Crystal	Space group	Case	Theory	Remark	Result
GaN	-	substitutional germanium impurity at the nitrogen site, net spin 0 μB at charge +5 and 1 μB at charge +4, in a metastable form at charge +5	r²SCAN	it has rearranged away from the named sites; the same atoms are lower as another defect; one charge is never the lowest (negative U); an unsure charge correction; one charge would lose its carrier to a band; such energies were too low in their lab check	vertical PL energy, conduction band electron captured by the defect at q = +5 2.36 eV
cubic TiC	Fm$\bar{3}$m	vacancy-mediated manganese diffusion, on C's site, paired with a vacancy of C	r²SCAN	this method missed its lab check; a lower path may be missing	diffusion activation energy at constant vacancy concentration 1.78 eV
surface reaction CCH$_{2}$CH$_{2}$C(ads) + O(ads) → CCH$_{2}$CHC(ads) + OH(ads) on Ru(0001)	-	-	RPBE//rev-vdW-DF2	not checked against measurements	surface reaction energy ΔE, each adsorbate in its own cell 0.64 eV
SiO2 on Si(111)	-	O vacancy (charge 0; 3.8 Å into the amorphous SiO2 from the interface; nearest its centre are Si at 1.4 Å, Si at 1.4 Å and O at 2.4 Å) in a stack	PBEsol on HSE06 geometries	atoms' shifts narrowly missed their lab check; one small model of the interface	Si 2p ΔBE due to the defect (initial state, single atom, r = 4.0 Å from the defect centre) 0.05 eV
amorphous In-Zn-O with In:Zn = 2:1	-	O atom (neighbours In at 2.12 Å (which has 5 O), In at 2.13 Å (3 O), Zn at 2.19 Å (5 O), In at 2.23 Å (6 O); 2.92 Å from the defect) at an O vacancy holding one H (charge 0; as H on metal; the missing O was bonded to 3 In; nearest metals In at 1.7 Å, Zn at 2.4 Å, In at 2.5 Å, Zn at 2.5 Å and Zn at 3.2 Å)	HSE06 on r2SCAN geometries	not checked against measurements; a learned potential made the glass; the structure isn't a minimum in HSE06; it may ionize in a larger cell; this form is never the stable one in HSE06	one-third of the trace of the ¹⁷O hyperfine tensor -23.0 MHz; principal ¹⁷O hyperfine coupling constant of smallest magnitude -15.9 MHz; principal ¹⁷O hyperfine coupling constant of intermediate magnitude -16.0 MHz; largest-magnitude principal value of the ¹⁷O hyperfine tensor -37.1 MHz
the gas-phase dissociative electron attachment e⁻ + Ca(OH)2 → Ca(OH) + OH⁻	-	-	ωB97M-V//ωB97X-D3(BJ)	not checked against measurements	thermodynamic threshold (T = 0 K) 2.98 eV
Si(110) (rest of the surface covered with H)	-	reaction Si3H8(g) → Si3H7* + H* (dissociative adsorption) at two bonded surface atoms (bare Si and bare Si), 1.25 nm² cell	rev-vdW-DF2//r2SCAN+rVV10	not checked against measurements	E(pre-reaction complex) − E(surface) − E(gas-phase reactant) -0.67 eV; energy change on forming the product from the separated reactants -2.33 eV
Mo(110), with half a layer of O in threefold hollows (2×1)	-	Ti atom (in Cl3Ti; bonded to 3 Cl, and to 2 O of the surface) of the adsorbed product of the step TiCl4 → TiCl3* + Cl*, coverage 0.89 per nm²	RPBE ΔSCF on r2SCAN+rVV10 geometries	not checked against measurements; the product may have lower forms; less sure for a transition metal in a compound	titanium 2p3/2 core-electron binding energy shift (ΔCEBE) from Ti bonded to 4 Cl in gaseous TiCl$_{4}$, after addition of the work function of the surface without adsorbate -4.12 eV
gas-phase reaction Sc(Me-amd)Cp2 → Sc(CH3NC(CH2)NCH3)Cp + CpH	-	Me-amd: N,N'-dimethylacetamidinate	rev-vdW-DF2//PBE0-D3(BJ)	the same calculation in ωB97M-V missed its lab check on main-group barriers; the saddle lies below the separated products	ΔH‡ at 298 K for one step 190.4 kJ mol⁻¹
amorphous InGaZnO$_{4}$	-	O atom (bonded to 2 In and 2 Zn; 2.75 Å from the defect) at interstitial H (charge +1; as a hydroxyl; nearest metals Zn at 2.5 Å, Zn at 2.5 Å, In at 2.6 Å, In at 2.8 Å and In at 3.1 Å)	HSE06 on r2SCAN geometries	such values missed their lab check; a learned potential made the glass; includes a lasting rearrangement of the glass	C_Q(¹⁷O) -2.55 MHz
a free-standing (001) film of 8 cation layers cut from polar orthorhombic (Pca21) ZrO2	-	polar axis c, with 2 H2O taken up on each face and 1 × (H⁺ taken off on the positive face and H⁺ added on the negative face) per 27 Å² cell	r2SCAN+rVV10	not checked against measurements; sensitive to the arrangement of H; the k-mesh can miss a band edge	electron affinity from the bulk CBM at the positive polar surface 1.72 eV; electron affinity from the bulk CBM at the negative polar surface 1.07 eV
gaseous InI2⁻	-	singlet, anion of: indium diiodide	ωB97X-D3(BJ)	-	central atom–ligand distance d(In–I) 2.857 Å; I–In–I angle 98 deg
3C-SiC	F-43m	P on Si's site, charge +1, no free-carrier scattering, 1e20 defects/cm³	PBEsol (partly with r2SCAN force constants) + T-matrix and Boltzmann transport	the same calculation in r2SCAN missed its lab check on dopants that give free carriers	mean phonon-defect scattering rate at 2 THz (mass perturbation only) 0.00082 ns⁻¹; mean phonon-defect scattering rate at 3 THz (mass perturbation only) 0.0046 ns⁻¹; mean phonon-defect scattering rate at 4 THz (mass perturbation only) 0.017 ns⁻¹; mean phonon-defect scattering rate at 6 THz (mass perturbation only) 0.13 ns⁻¹; mean phonon-defect scattering rate at 8 THz (mass perturbation only) 0.82 ns⁻¹; mean phonon-defect scattering rate at 12 THz (mass perturbation only) 1.7 ns⁻¹
amorphous phase of In-Ga-Zn-O with 4:1:1 cation stoichiometry	-	O atom (bonded to 2 In and 2 Ga; 3.27 Å from the defect) at an O vacancy (charge 0; the missing O was bonded to 2 In and 2 Ga; nearest metals Ga at 1.5 Å, Ga at 1.7 Å, In at 2.3 Å, In at 2.4 Å and Ga at 3.4 Å)	LAK on r2SCAN geometries	such values missed their lab check; a learned potential made the glass; the structure isn't a minimum in HSE06	C_Q(¹⁷O) 4.24 MHz
chlorinated monoclinic HfO$_{2}$($\bar{1}$11) surface at a Cl coverage of 9.2 nm⁻²	-	reaction Hf(CO)* + 4 Cl* → Hf vacancy + HfCl4(CO)(g) at a top Hf atom (originally bonded to 4 O and 3 Cl), 1.31 nm² cell	RPBE//r2SCAN+rVV10	not checked against measurements; includes the strain of a crowded layer; may include a rearrangement of the surface	desorption energy (E$_{des}$) of the etch product -0.09 eV
bilayer of α-In2Se3 (fourfold side down) on α-In2Se3 (fourfold side up) with its upper layer shifted 5/12 of the cell's long diagonal from AcBbA AbBcA stacking	-	under a vertical pressure of 1 GPa, sites lettered from the bottom, anions in capitals, AcBbA BcCaB is at 1/3	r2SCAN+rVV10	not checked against measurements; a layer's own planes slip at some shifts, so it may keep its form only by symmetry	energy (enthalpy) relative to AcBbA BcCaB stacking 13.82 meV per unit cell; perpendicular distance between facing atomic planes of neighbouring layers 2.991 Å; electrostatic potential difference (vacuum above minus vacuum below) 1.8 mV